First-principles data

non-crystalline In-Ga oxide of metal composition In:Ga = 1:5, O atom (bonded to 2 In and 2 Ga; to 1 In and 2 Ga without the defect; 1.89 Å from the defect) at an O vacancy (charge +2; the missing O was bonded to 1 In and 2 Ga; nearest metals In at 1.9 Å, Ga at 2.0 Å, Ga at 2.6 Å, Ga at 2.7 Å and In at 3.3 Å)
functional: LAK on r2SCAN geometries
remark: such values missed their lab check; a learned potential made the glass; includes a lasting rearrangement of the glass
quadrupole coupling C_Q of ¹⁷O: 2.95 MHz

non-crystalline Ga-Zn oxide of metal composition Ga:Zn = 1:1, O atom (bonded to 2 Ga and 1 Zn; 3.01 Å from the defect) at an O vacancy holding two H (charge +2; as one H on metal and a hydroxyl; the missing O was bonded to 2 Ga and 1 Zn; nearest metals Zn at 1.7 Å, Ga at 1.8 Å, Ga at 3.0 Å, Ga at 3.1 Å and Ga at 3.6 Å)
functional: LAK on r2SCAN geometries
remark: such values missed their lab check; a learned potential made the glass; includes a lasting rearrangement of the glass
quadrupole coupling C_Q of ¹⁷O: 4.48 MHz

amorphous In-Ga-Zn oxide (In:Ga:Zn = 3:2:1), O atom (bonded to 3 In and 1 Ga; 2.64 Å from the defect) at interstitial H (charge +1; as a hydroxyl; nearest metals Ga at 2.5 Å, In at 2.6 Å, Ga at 2.6 Å, In at 2.7 Å and In at 2.8 Å)
functional: LAK on r2SCAN geometries
remark: such values missed their lab check; a learned potential made the glass
quadrupole coupling C_Q of ¹⁷O: 2.52 MHz